{"compound": "TiCrC2", "space_group": "No. 227", "method": "PBE", "remark": "doubtful", "energy relative to the R-3m order [meV/atom]": 5.182}